Simulation summary

Calculations on Pb4Os6O19 in I23 with DFT (r2SCAN) yield a bulk over shear modulus of 2.62, a longitudinal sound speed of 4.57 km/s, a transverse sound speed of 2.30 km/s, a mean sound speed of 2.58 km/s, a Debye temperature of 322 K and a minimum lattice thermal conductivity of 0.90 W/(m K).